boron nitride (BN) (space group P-6m2) / optB86b-vdW / ΔE_f -1.3 eV atom⁻¹ [experimental value: BN (hexagonal, P63/mmc): formation enthalpy = -252.5 kJ/mol (298 K)]
MgCdIn4Se8 (space group F-43m) / the Wannier-Mott model (on r2SCAN's masses and permittivity) / Wannier-Mott exciton radius 47.6 Å / E_b (Wannier-Mott) 0.020 eV
K2SnS3 (space group Cmcm) / r2SCAN+rVV10 / computed bandgap energy 1.6 eV
KTi2Bi2H (space group P4/mmm) / DFT-PBEsol / square-wire resistivity ρ (w = 8 nm, T = 300 K) 28.5 μΩ cm
BaPbSb (space group R-3m) / r2SCAN+rVV10 / ΔE_f -0.6 eV atom⁻¹
Li4NpO5 (space group I4/m) / DFT-r2SCAN / computed bandgap energy 2.0 eV
rhombohedral bismuth(III) telluride (space group R-3m) / HSE06 with spin-orbit coupling / signed inversion gap at the HSE06 level (positive if normal, negative if inverted) -0.26 eV / SOC-included electronic gap at the HSE06 level 0.08 eV / HSE06 topologically non-trivial gap 0.00 eV
RbCrSCl (space group P4/nmm) / r2SCAN+rVV10 / volume 26 Å^3/atom